At the r2SCAN level, CsErSiS4 (P212121) (remark: signs depend on the cell's orientation) shows a second-harmonic coefficient (d14) of -0.70 pm/V.

At the r2SCAN level, LaScGe2O7 (C2) (remark: without LO-TO splitting) shows a highest zone-center phonon of 845 cm⁻¹.

At the r²SCAN+rVV10 and r²SCAN level, CuGaTeSe (Cc) (remark: signs depend on the cell's orientation) shows a piezoelectric strain coefficient (d31) of 0.9 pC/N, a piezoelectric strain coefficient (d32) of -0.7 pC/N, a piezoelectric strain coefficient (d33) of 0.0 pC/N and a piezoelectric strain coefficient (d35) of -0.2 pC/N.

According to r²SCAN+rVV10 and r²SCAN, GeNF (Cmc21) has a strongest Raman line of 209 cm-1, a strongest Raman line percent of area of 40, a strongest Raman line efficiency of 150 ×10⁻⁹ per cm per sr, a total Raman efficiency of 370 ×10⁻⁹ per cm per sr and a mean electronic permittivity of 3.37.